Computed values

| crystal | space group | system | functional | remark | result | experiment |
|---|---|---|---|---|---|---|
| YCo₂BSi | I4mm | - | DFT (PBEsol) | - | volume 12.6 Å³ per atom | - |
| MgHg₄S₄Se | R3m | +1.6% biaxial strain in the (0001) plane | DFT (PBEsol) | - | lowest optical phonon at the zone centre (negative if imaginary) 19.24 cm⁻¹ | - |
| KCl₂F | P4/mmm | - | r2SCAN meta-GGA | without LO-TO splitting | highest zone-center phonon 457 cm⁻¹ | - |
| Ca₂GdO₃ | P3̄m1 | - | DFT (PBEsol) | not the ground state; without LO-TO splitting | highest zone-center phonon 443 cm⁻¹ | - |
| PtCuIn₄ | I422 | - | DFT (PBEsol) | - | lowest optical phonon at the zone centre (negative if imaginary) 74.25 cm⁻¹; resistivity from phonons at 300 K (in the basal plane) 11.45 μΩ cm; resistivity from phonons at 300 K (along c) 13.71 μΩ cm; electron-phonon coupling constant λ 0.498; electrons' mean free path at 300 K 9.530 nm | - |
| TiVSi₂C₄ | Pm | - | HSE06 hybrid DFT | - | density of states within about 0.4 eV of the Fermi level 0.260 states/eV per atom; highest zone-centre vibration of the computed cell 800.3 cm⁻¹; energy of mixing from TiSi3C4 and TiV3C4 in the Pmm2 structure 94.19 meV/atom | - |
| Ta₃W₂V | P4/mmm | - | SG4 | without LO-TO splitting | highest zone-center phonon 240 cm⁻¹ | - |
| L12 Ag₃In | - | - | r2SCAN meta-GGA | - | phonon-limited resistivity at 300 K 5.8 μΩ cm | - |
| Co3InN | Pm-3m | - | vdW-DF-cx | - | density of states within about 0.2 eV of the Fermi level 0.722 states/eV per atom; spin polarisation near the Fermi level -33.23 %; largest spin moment on one atom 0.824 μB | - |
| PbTiF₆ | Fm3̄m | - | DFT-LDA | - | calculated smallest direct gap 3.544 eV | - |
| KRbGeAs₂ | Ima2 | - | HSE06 hybrid DFT | - | density 3.525 g/cm³; mean distance to the nearest neighbour 2.878 Å; lattice constant a 6.612 Å; lattice constant b 13.68 Å; lattice constant c 7.232 Å; mean distance from Rb to its 10 nearest neighbours 3.690 Å | - |
| CoNiAl5 | Cm | - | EAM (force field) | - | bulk modulus 87 GPa | - |
| SrAgSi₃ | I4mm | - | HSE06 hybrid DFT | without LO-TO splitting | highest zone-center phonon 358 cm⁻¹ | - |
| OsPd₅ | Cmmm | - | HSE06 hybrid DFT | - | lowest optical phonon at the zone centre (negative if imaginary) 118.6 cm⁻¹ | - |
| Zn5S2SeTe2 | R3m | - | HSE06 hybrid DFT | - | lattice constant a 4.084 Å; lattice constant c 50.06 Å; density 4.997 g/cm³; mean distance to the nearest neighbour 2.454 Å; shortest distance from Te to its first shell of neighbours 2.580 Å; longest distance from Te to its first shell of neighbours 2.657 Å | - |
| Ta₃Nb₅Mo₄ | I4/mmm | - | r2SCAN meta-GGA | - | formation energy -0.11 eV per atom | - |
| rhombohedral LaAlO₃ | R3̄c | +1% uniaxial strain along [11-20] | WC | - | calculated smallest direct gap 3.655 eV | unstrained LaAlO3 (perovskite, R-3c): band gap = 5.6 eV |
| In₂SnF₄ | I4/mmm | - | MS0 | - | hole mass (harmonic mean over directions) 1.192 m_e | - |
| C₂Ge₇Si₃ | P3m1 | - | PET-OMat-S (machine-learned potential) | - | volume 18.8 Å³ per atom | - |
| TiRuRhGe | F4̄3m | - | HSE06 hybrid DFT | - | lowest optical phonon at the zone centre (negative if imaginary) 74.03 cm⁻¹ | - |
| VNi₅ | C2/m | +1.5% uniaxial strain along [001], other dimensions held | DFT (PBEsol) | without LO-TO splitting | highest zone-center phonon 278 cm⁻¹ | - |
| GeSiO₄ | Cmmm | - | r2SCAN+rVV10 | - | formation energy -2.44 eV per atom | - |
| FePt₂Hg | P4/mmm | on the lattice of FePt2Zn | LDA (VWN) | - | density of states within about 0.2 eV of the Fermi level 0.562 states/eV per atom; mean Fermi velocity 5.008 10⁵ m/s; spin polarisation near the Fermi level -45.36 %; largest spin moment on one atom 2.773 μB | - |
| GaAlPSb | P4̄m2 | at 3 GPa | PET-MAD-S 1.6+D3(BJ) (machine-learned potential) | - | volume 23.1 Å³ per atom | - |
| Zr₂TiHfN₄ | I4/mmm | - | DFT (PBEsol) | - | bulk modulus 275 GPa | - |
| PbMg₂S₂Se | Cmc2₁ | - | PET-MAD-S 1.6 (machine-learned potential) | without LO-TO splitting | highest zone-center phonon 360 cm⁻¹ | - |
| AuAlSe₂ | P4₂/m | - | r2SCAN meta-GGA | - | bulk modulus 13 GPa | - |
| ZnGa3N4 | P-43m | - | DFT (PBEsol) | - | volume 11.4 Å³ per atom | - |
| LaAgMo₂O₈ | I4̄ | +3% biaxial strain in the (001) plane, other dimensions held | DFT (PBEsol) | without LO-TO splitting | highest zone-center phonon 872 cm⁻¹ | - |
| Ta₄ZrTi₃Si₄ | C2/m | - | r2SCAN meta-GGA | - | density of states within about 0.4 eV of the Fermi level 0.577 states/eV per atom; highest zone-centre vibration of the computed cell 429.4 cm⁻¹; energy of mixing from TaTiSi and TaZrSi in the I4/mmm structure 9.865 meV/atom | - |
| Cu₂GeSSe₂ | Cmc2₁ | -1.2% biaxial strain in the (010) plane | B3LYP | - | calculated band gap 1.38 eV | - |
| SnSO | P2₁2₁2 | on the lattice of PbSO | r2SCAN meta-GGA | - | density of states within about 0.4 eV of the Fermi level 0.062 states/eV per atom | - |